First-principles data

HfO₂(1̄11) (monoclinic, hydroxylated, 2.3 terminal OH nm⁻² + 2.3 bridging OH nm⁻²), C atom (bonded to 3 H and C; one of 12 alike) of intact adsorbed Hf(OtBu)4, surface coverage 0.57 nm⁻²; HSE06 ΔSCF on r²SCAN+rVV10 geometries (remark: its lab check passed, but had no case like this); core-level C 1s binding energy (from the vacuum level of the adsorbate-free surface, calibrated to one measured line): 289.46 eV